## monoclinic HfO$_{2}$, Nb$_{\mathrm{Hf}}$-Si$_{\mathrm{Hf}}$ associate, spin-polarized, total moment 0 μB at charge state +1 and 1 μB at charge state 0
r2SCAN meta-GGA results
mass-weighted displacement ΔQ between the charge states (+1/0): 1.37 amu^½ Å
largest displacement of an atom between the charge states (+1/0): 0.11 Å

## 4H-SiC, Si$_{\mathrm{C}}$-F$_{\mathrm{i}}$ associate, k configuration on the C sublattice, M(q = +3) = 0 μ_B, M(q = +2) = 1 μ_B
DD-r2SCAN results
remark: one charge is never the lowest (negative U)
mass-weighted displacement ΔQ between the charge states (+3/+2): 3.41 amu^½ Å
largest displacement of an atom between the charge states (+3/+2): 0.39 Å

## diamond cubic Si (space group Fd-3m), Sn on Si's site next to interstitial C, net spin 1 μB at charge +1 and 0 μB at charge 0
HSE06 hybrid DFT results
mass-weighted displacement ΔQ between the charge states (+1/0): 1.02 amu^½ Å
largest displacement of an atom between the charge states (+1/0): 0.11 Å

## quartz (SiO$_{2}$) (space group P3$_{2}$21), P$_{\mathrm{Si}}$-H$_{\mathrm{i}}$ associate, total magnetic moment 1 μB for q = +1 and 0 μB for q = 0, metastable configuration at q = 0
HSE06 hybrid DFT results
remark: it has rearranged away from the named sites; one charge is never the lowest (negative U)
mass-weighted displacement ΔQ between the charge states (+1/0): 3.00 amu^½ Å
largest displacement of an atom between the charge states (+1/0): 0.74 Å